{"compound": "an O vacancy holding one H in amorphous InGaZnO4", "system": "charge -1, with H bonded to Zn at 1.54 Å, Ga at 1.95 Å, and 2.40 Å from the nearest O", "method": "DFT-r2SCAN", "remark": "a learned potential made the glass; this method's wavenumbers just missed their lab check", "wavenumber of the stiffest harmonic H mode [cm^-1]": 1900, "Bader net charge on hydrogen [e]": -0.42}